First-principles data

## alpha-Al2O3 (R-3c), interstitial Rh, in its lowest form at each charge
DD-r2SCAN results
remark: the supercell may bias an open shell's anisotropy; not checked against measurements
strain derivative of the defect formation energy, dE_f/dε, for biaxial tension in the (001) plane, q = +2, EF at the VBM: -151 meV/%
minimum ∂E_form/∂ε over orientations, uniaxial tension along [100] with lateral relaxation, charge state +2, Fermi level at Ev: -82 meV/%
maximum strain derivative of the defect formation energy over orientations, uniaxial tension along [100], charge state +2, Fermi level at the VBM: -38 meV/%

## beta-Ga2O3 (C2/m), Fe on Ga's site next to Si on Ga's site, in its lowest form at each charge
HSE06 results
remark: the supercell may bias an open shell's anisotropy; not checked against measurements
strain derivative of the defect formation energy, dE_f/dε, for biaxial tension in the (001) plane, q = +1, EF at the VBM: 31 meV/%
slope of defect formation energy vs. tensile strain, uniaxial stress along [100], charge +1, Fermi level at the valence band edge: -4 meV/%

## monoclinic HfO2 (No. 14), O vacancy paired with a Ti substitutional on Hf, most stable configuration of each charge state
DD-r2SCAN results
remark: the supercell may bias an open shell's anisotropy; not checked against measurements
strain derivative of the defect formation energy, dE_f/dε, for biaxial tension in the (001) plane, q = +1, EF at the VBM: 77 meV/%
slope of defect formation energy vs. tensile strain, uniaxial stress along [100], charge +1, Fermi level at the valence band edge: 36 meV/%

## β-Si3N4 (No. 176), C substitutional on Si paired with an Al substitutional on Si, most stable configuration of each charge state
r²SCAN results
remark: the supercell may bias an open shell's anisotropy; not checked against measurements
formation energy sensitivity to equibiaxial tensile strain in the (001) plane for the defect with charge 0, ∂E_form/∂ε: -146 meV/%
strain derivative of the defect formation energy for uniaxial stress along [100] (tensile strain positive), charge state 0, minimum over defect orientations: -116 meV/%
maximum ∂E_form/∂ε over orientations, uniaxial tension along [100] with lateral relaxation, charge state 0: 62 meV/%

## bixbyite In2O3 (No. 206), Mo substitutional on In paired with a Mg substitutional on In, most stable configuration of each charge state
r²SCAN results
remark: the supercell may bias an open shell's anisotropy; not checked against measurements
lowest (most negative or least positive) strain derivative of the formation energy among defect orientations, (001) biaxial tension, charge state +1, Fermi level at the valence band maximum: 56 meV/%
biaxial strain coefficient of the defect formation energy ((001) plane, tensile positive), highest value over all orientations, charge state +1, Fermi energy at the valence-band edge: 102 meV/%
minimum ∂E_form/∂ε over orientations, uniaxial tension along [110] with lateral relaxation, charge state +1, Fermi level at Ev: 6 meV/%
maximum strain derivative of the defect formation energy over orientations, uniaxial tension along [110], charge state +1, Fermi level at the VBM: 36 meV/%

## tetragonal rutile SnO2, Sn vacancy paired with a Ta substitutional on Sn, most stable configuration of each charge state
HSE06 results
remark: the supercell may bias an open shell's anisotropy; not checked against measurements
strain derivative of the defect formation energy, dE_f/dε, for biaxial tension in the (001) plane, q = -2, EF at the VBM: -177 meV/%
minimum ∂E_form/∂ε over orientations, uniaxial tension along [100] with lateral relaxation, charge state -2, Fermi level at Ev: -47 meV/%
maximum strain derivative of the defect formation energy over orientations, uniaxial tension along [100], charge state -2, Fermi level at the VBM: -27 meV/%

## alpha-quartz SiO2, Li interstitial paired with a N substitutional on O, most stable configuration of each charge state
HSE06 results
remark: the supercell may bias an open shell's anisotropy; not checked against measurements
strain derivative of the defect formation energy, dE_f/dε, for biaxial tension in the (001) plane, q = +1, EF at the VBM: -32 meV/%
minimum ∂E_form/∂ε over orientations, uniaxial tension along [100] with lateral relaxation, charge state +1, Fermi level at Ev: -26 meV/%
maximum strain derivative of the defect formation energy over orientations, uniaxial tension along [100], charge state +1, Fermi level at the VBM: -8 meV/%

## sinoite (Si2N2O), Bi substitutional on Si, most stable configuration of each charge state
DD-r2SCAN results
remark: the supercell may bias an open shell's anisotropy; not checked against measurements
formation energy sensitivity to equibiaxial tensile strain in the (001) plane for the defect with charge 0, ∂E_form/∂ε: -240 meV/%
strain derivative of the defect formation energy under uniaxial tension along [100], charge state 0: -146 meV/%

## A-La2O3, N substitutional on O paired with an Al substitutional on La, most stable configuration of each charge state
r²SCAN results
remark: the supercell may bias an open shell's anisotropy; not checked against measurements
strain derivative of the defect formation energy, dE_f/dε, for biaxial tension in the (001) plane, q = +2, EF at the VBM: 175 meV/%
minimum ∂E_form/∂ε over orientations, uniaxial tension along [100] with lateral relaxation, charge state +2, Fermi level at Ev: -41 meV/%
maximum strain derivative of the defect formation energy over orientations, uniaxial tension along [100], charge state +2, Fermi level at the VBM: 89 meV/%

## m-ZrO2, Ta substitutional on Zr paired with a Cl substitutional on O, most stable configuration of each charge state
DD-r2SCAN results
remark: the supercell may bias an open shell's anisotropy; not checked against measurements
formation energy sensitivity to equibiaxial tensile strain in the (001) plane for the defect with charge 0, ∂E_form/∂ε: -212 meV/%
strain derivative of the defect formation energy under uniaxial tension along [100], charge state 0: -10 meV/%

## rutile GeO2 (No. 136), Ta substitutional on Ge, most stable configuration of each charge state
HSE06 results
remark: the supercell may bias an open shell's anisotropy; not checked against measurements
formation energy sensitivity to equibiaxial tensile strain in the (001) plane for the defect with charge 0, ∂E_form/∂ε: -81 meV/%
strain derivative of the defect formation energy under uniaxial tension along [100], charge state 0: -22 meV/%